DFT results

At the r2SCAN level, a (0 1 0)-oriented surface of monoclinic NiRuS4 [P2_1/c, No. 14] shows an IP of 4.73 eV. According to HSE06, B3 MgS has a theoretical direct band gap of 4.59 eV.